{"formula": "Cs2KEuF6", "sg": "P-1", "xc": "HSE06", "calculated E_gap [eV]": 5.29}
{"formula": "K2TlSeS", "sg": "P21/m", "xc": "HSE06", "calculated E_gap [eV]": 0.00}
{"formula": "triclinic Er6CoBr10 (erbium cobalt bromide)", "sg": "P-1, triclinic", "xc": "HSE06", "remark": "4f levels left out", "calculated E_gap [eV]": 0.64}
{"formula": "hexagonal TbYH2I4", "sg": "P-6m2, hexagonal", "xc": "HSE06", "remark": "4f levels left out", "calculated E_gap [eV]": 3.62}
{"formula": "BeNiPdO4", "sg": "Imma", "xc": "HSE06", "calculated E_gap [eV]": 1.50}
{"formula": "monoclinic Ag2CuNiO4 (silver copper nickel oxide)", "sg": "P2/m, monoclinic", "xc": "HSE06", "calculated E_gap [eV]": 0.00}
{"formula": "CaAu6Sn2", "sg": "P4/mmm", "xc": "HSE06", "calculated E_gap [eV]": 0.00}
{"formula": "half-Heusler HfIrSb", "sg": "F-43m", "xc": "HSE06", "calculated E_gap [eV]": 1.66}
{"formula": "monoclinic Nd3IrO7 (neodymium iridium oxide)", "sg": "P21/c, monoclinic", "xc": "HSE06", "remark": "4f levels left out", "calculated E_gap [eV]": 1.85}
{"formula": "monoclinic InIrF6 (indium iridium fluoride)", "sg": "C2/m, monoclinic", "xc": "HSE06", "calculated E_gap [eV]": 3.56}
{"formula": "monoclinic Nb2VTe4 (niobium vanadium telluride)", "sg": "C2/m, monoclinic", "xc": "r2SCAN", "calculated E_gap [eV]": 0.00}
{"formula": "monoclinic SrB2S4", "sg": "P21/c, monoclinic", "xc": "HSE06", "calculated E_gap [eV]": 3.82}
{"formula": "K2Ti(IO3)6", "sg": "R-3", "xc": "r2SCAN", "calculated E_gap [eV]": 3.03}
{"formula": "rhombohedral MgSeO3·6H2O", "sg": "R3, rhombohedral", "xc": "HSE06", "calculated E_gap [eV]": 6.66}
{"formula": "monoclinic C4H4Li2O6 (lithium tartrate)", "sg": "C2, monoclinic", "xc": "HSE06", "calculated E_gap [eV]": 6.33}
{"formula": "trigonal Hg3SiS2F6", "sg": "P-3m1, trigonal", "xc": "GW (G0W0 from r²SCAN)", "calculated E_gap [eV]": 5.16}